Calculated properties

According to r2SCAN+rVV10, NaCuTe (F-43m) has a total magnetic moment per atom of 0.00 μB/atom.
According to r2SCAN+rVV10, CuPI$_5$ (P-1, No. 2) (remark: the magnetic order is undecided) has a total magnetic moment per atom of 0.00 μB/atom.
At the r2SCAN+rVV10 level, MnRh$_3$Sb$_4$ (Pm, No. 6) shows a total magnetic moment per atom of 0.00 μB/atom.
At the r²SCAN level, MoFe$_3$Au$_3$ZnSn (P4mm, No. 99) (remark: the magnetic order is undecided) shows a total magnetic moment per atom of 0.91 μB/atom.
At the r2SCAN+rVV10 level, barium monoselenide (Cmcm, No. 63) shows a total magnetic moment per atom of 0.00 μB/atom.
According to r²SCAN, Ta$_4$N (P2/m, No. 10) has a total magnetic moment per atom of 0.00 μB/atom.
At the r2SCAN+U level, TiIrF$_5$ (C2/m, No. 12) (remark: the magnetic order is undecided) shows a total magnetic moment per atom of 0.07 μB/atom.
At the r²SCAN level, face-centered cubic yttrium shows a total magnetic moment per atom of 0.00 μB/atom.
According to r²SCAN, LaCu$_3$O$_6$ (P31m, No. 157) has a total magnetic moment per atom of 0.00 μB/atom.
According to r²SCAN, MgGa$_2$SiO$_6$ (Cmcm, No. 63) has a total magnetic moment per atom of 0.00 μB/atom.
According to HSE, silver(I) selenite (P2$_1$/c, No. 14) has a total magnetic moment per atom of 0.00 μB/atom.
At the r2SCAN+rVV10 level, Ag$_4$NiTe$_4$ (P2$_1$/c, No. 14) shows a total magnetic moment per atom of 0.00 μB/atom.